DFT results

Task: estimate the r2SCAN result for Al4Ru5Ce [#12] (non-spin-polarized).
Answer: formation energy from the elements -0.62 eV per atom

Task: estimate the r2SCAN+U result for GaNiNd2O6 [#2].
Answer: formation energy from the elements -2.70 eV per atom

Task: estimate the r2SCAN+U result for RuCrSr2O6 [#51].
Answer: formation energy from the elements -2.44 eV per atom

Q: What does r2SCAN give for Gd2S3 [#122]?
A: The formation energy from the elements is -2.33 eV per atom.

Q: What does r2SCAN give for KRbCsP [#186]?
A: The formation energy from the elements is -0.32 eV per atom.

Q: What does r2SCAN give for YCsS2 [#166]?
A: The formation energy from the elements is -2.14 eV per atom.

Q: What does r2SCAN give for CdNiVO4 [Imma]?
A: The formation energy from the elements is -1.81 eV per atom.

Task: estimate the PBE result for CrMnKF6 [#129].
Answer: formation energy from the elements -2.63 eV per atom

Q: What does PBE give for Al6CoEuLa [#216]?
A: The formation energy from the elements is -0.42 eV per atom.

Q: What does r2SCAN give for RhTa3C2 [#194]?
A: The formation energy from the elements is -0.61 eV per atom.

Q: What does r2SCAN give for ZnNi2B [#38]?
A: The formation energy from the elements is -0.19 eV per atom.

Task: estimate the r2SCAN result for MoWC [#157].
Answer: formation energy from the elements -0.06 eV per atom

Q: What does HSEsol give for Mg2SiC2 [#72]?
A: The formation energy from the elements is 0.14 eV per atom.

Q: What does r2SCAN+U give for Mn2CsO3 [#20]?
A: The formation energy from the elements is -1.71 eV per atom.

Q: What does r2SCAN+rVV10 give for OsFeF6 [#2]?
A: The formation energy from the elements is -2.08 eV per atom.

Q: What does r2SCAN give for GaCo4Fe3 [#229]?
A: The formation energy from the elements is -0.22 eV per atom.

Q: What does r2SCAN+rVV10 give for SnCl2 [#8]?
A: The formation energy from the elements is -1.21 eV per atom.
As measured, SnCl2 (Pnma) has a formation enthalpy of -328 kJ/mol (298 K).

Q: What does r2SCAN give for Sc2TiO2S2 [P63/mmc]?
A: The formation energy from the elements is -2.82 eV per atom.

Q: What does r2SCAN give for Ir3RhS6 [#7]?
A: The formation energy from the elements is -0.54 eV per atom.

Task: estimate the r2SCAN result for PdLuLi2 [#216].
Answer: formation energy from the elements -0.32 eV per atom

Task: estimate the r2SCAN+U result for MnB2O4 [#5].
Answer: formation energy from the elements -2.47 eV per atom

Q: What does r2SCAN give for Mo2Li3N4 [#166]?
A: The formation energy from the elements is -0.75 eV per atom.

Q: What does r2SCAN+U give for NiNaF4 [#140]?
A: The formation energy from the elements is -2.23 eV per atom.

Task: estimate the r2SCAN result for CuTm5Si2 [#63].
Answer: formation energy from the elements -0.56 eV per atom

Task: estimate the r2SCANh result for TlLuO2 [P63/mmc].
Answer: formation energy from the elements -2.56 eV per atom

Q: What does r2SCAN give for TlCl2 [P42/mnm]?
A: The formation energy from the elements is -0.86 eV per atom.

Q: What does r2SCAN give for AuCsSb [#64]?
A: The formation energy from the elements is -0.57 eV per atom.

Q: What does r2SCAN give for MoZr2B2 [#127]?
A: The formation energy from the elements is -0.61 eV per atom.

Q: What does PBE give for Nb2SnO6 [#15]?
A: The formation energy from the elements is -2.37 eV per atom.

Task: estimate the r2SCAN result for CoCaSrN2 [#12].
Answer: formation energy from the elements -0.71 eV per atom

Q: What does r2SCAN give for hexagonal InGdO3?
A: The formation energy from the elements is -2.79 eV per atom.

Q: What does PBE give for TiHg [P4/mmm]?
A: The formation energy from the elements is -0.04 eV per atom.